Computed values

crystal, theory, remark, phononic thermal conductivity kph at 300 K [W m⁻¹ K⁻¹]
"Fe–Zr–B metallic glass (61 at.% Fe, 8 at.% Zr and 31 at.% B)", r²SCAN, a learned potential made the glass; this method failed its lab check, 0.79
amorphous Fe67P18Si10B5, r²SCAN, a learned potential made the glass; this method failed its lab check, 0.82
"Co–Zr–B–P metallic glass (55 at.% Co, 8 at.% Zr, 19 at.% B and 18 at.% P)", r²SCAN, a learned potential made the glass; this method failed its lab check, 0.72
Fe–P metallic glass (81 at.% Fe and 19 at.% P), r²SCAN, a learned potential made the glass; this method failed its lab check, 0.89
amorphous Zr55Zn40Co5, r²SCAN, a learned potential made the glass; this method failed its lab check, 0.63
"Fe–Zr–Cu–Si–B metallic glass (74 at.% Fe, 3 at.% Zr, 1 at.% Cu, 13 at.% Si and 9 at.% B)", r²SCAN, a learned potential made the glass; this method failed its lab check, 0.91
"Fe–Nb–Si–B metallic glass (58 at.% Fe, 16 at.% Nb, 16 at.% Si and 10 at.% B)", r²SCAN, a learned potential made the glass; this method failed its lab check, 0.73
"Fe–Ti–B metallic glass (62 at.% Fe, 12 at.% Ti and 26 at.% B)", r²SCAN, a learned potential made the glass; this method failed its lab check, 0.86
"Ga–Fe–Co metallic glass (75 at.% Ga, 18.8 at.% Fe and 6.2 at.% Co)", r²SCAN, a learned potential made the glass; this method failed its lab check, 0.59
"Fe–Zr–B metallic glass (71 at.% Fe, 7 at.% Zr and 22 at.% B)", r²SCAN, a learned potential made the glass; this method failed its lab check, 0.86
Zr–Fe metallic glass (66.7 at.% Zr and 33.3 at.% Fe), r²SCAN, a learned potential made the glass; this method failed its lab check, 0.63
amorphous W58Ir25Fe17, r²SCAN, a learned potential made the glass; some cells are partly ordered; this method failed its lab check, 0.57